Calculated properties

TbFe4Al8 (space group I4/mmm, no. 139), Va_Fe⁰ defect, 26-atom cell, from the pure elements; PBEsol; defect formation enthalpy ΔH_f 2.0 eV
Ba2LaRuO6 (space group R-3, no. 148), La_Ba⁰ defect, 30-atom cell, from the pure elements; BEEF-vdW (remark: not the ground state; doubtful: it includes the strain energy of another functional's geometry); defect formation enthalpy ΔH_f -0.9 eV
HoTlSe2 (space group R-3m, no. 166); HSE06 (remark: doubtful); calculated band-gap energy 1.4 eV
ThNiPb (space group F-43m), (110) surface, 7.0 Å film; r2SCAN+rVV10; surface energy σ 1.6 J/m²
AgCuAl3 (space group I4mm), neutral Cu vacancy, 45-atom cell; SG4 (remark: doubtful); DOS near E_F (about ±0.4 eV) 0.346 states/eV per atom
IrInO4 (space group P2/c, no. 13), In_Ir⁰ defect, 24-atom cell; r2SCAN; average outward displacement of the defect's nearest neighbors 0.162 Å; largest displacement of a host atom 0.241 Å
Y2CS (space group P63/mmc, no. 194), (11-20) facet, 7.3 Å film; r2SCAN+rVV10; valence band maximum below the vacuum level 3.4 eV
PuOsB4 (space group Cmmm, no. 65), Co_Os defect, 1 in 4; r2SCAN (remark: not the ground state); DOS near E_F (about ±0.4 eV) 0.425 states/eV per atom; electron spin polarization in an energy window around E_F 53.66 %; net spin magnetic moment per cell 20.11 Bohr magnetons; largest atomic spin magnetic moment 4.292 Bohr magnetons
chromium diphosphide (space group C2/m, no. 12); r2SCAN; average volume per atom 13 A^3/atom
PtAu4Ag4 (space group I4/mmm); EAM (force field); compression modulus 150 GPa
NbVMo2B4 (space group Amm2, no. 38), C_B defect (site 1 of 3), 1 in 12; r2SCAN; DOS near E_F (about ±0.4 eV) 0.411 states/eV per atom
Nb3Si2 (space group P4/mbm, no. 127); MN15-L; DOS near E_F (about ±0.4 eV) 0.559 states/eV per atom
W3Mo (space group Fm-3m, no. 225), Mo_W⁰ defect (next to 4 Mo and 4 W), 32-atom cell, Mo-rich; r2SCAN+SOC (remark: doubtful: it includes the strain energy of another functional's geometry); defect formation enthalpy ΔH_f 0.0 eV
zirconium dioxide (space group P42/nmc, no. 137), Re_Zr defect, 1 in 16; HSE06; calculated widest gap in the density of states around E_F 2.022 eV; calculated occupied-unoccupied gap 1.861 eV; net spin magnetic moment per cell 1 Bohr magnetons; vs experiment: undoped ZrO2 (tetragonal, P42/nmc): band gap 5.8 eV
Pt6AuSn (space group P4/mmm), Ga substituting for Au, 1 in 4; r2SCAN+SOC; energy of substitution -1.9 eV
Hf5Ga6 (space group Cmmm, no. 65), Va_Hf⁰ defect (site 2 of 3), 44-atom cell; v2-sregTM; DOS near E_F (about ±0.4 eV) 0.499 states/eV per atom
Mn3ZnC2 (space group P63/mmc, no. 194), Cr_Mn defect (3-fold site), 1 in 24; MACE-MPA-0 (machine-learned potential); energy of substitution 0.4 eV
Sc5Ir3 (space group P-1, no. 2), Hf_Sc defect (site 2 of 3), 1 in 20; PET-OMAD-S (machine-learned potential); energy of substitution 0.1 eV
UO2Br (space group Cmcm, no. 63), two-dimensional crystal, 2 layers; HSE06+D3(BJ); electron affinity (EA) 5.4 eV
MgCd4Se5 (space group I-4, no. 82); HSE06; a 9.652 Å; c-axis length 6.105 Å; density 5.074 g cm⁻³; average nearest-neighbor distance ⟨d_NN⟩ 2.619 Å; min. internuclear distance 2.581 Å
SbTeCl, Te_Cl⁰ defect in a sheet, 36-atom cell, from the pure elements; r2SCAN; defect formation enthalpy ΔH_f 1.9 eV
SrPd4Si2 (space group P42/mnm, no. 136), (001) facet, 9.4 Å film; PET-OMAD-S (machine-learned potential); surface energy σ 1.5 J/m²
HfZr3NbN5 (space group I4mm), neutral Hf vacancy, 50-atom cell; r2SCAN+SOC (remark: doubtful: the cells may differ in a second way, such as a distortion that only some of them made, so their differences needn't come from the stated change); DOS near E_F (about ±0.4 eV) 0.317 states/eV per atom
LiMgInO3 (space group Imm2, no. 44), (010) facet, 10.7 Å film; PBEsol+D3(BJ); valence band maximum below the vacuum level 5.5 eV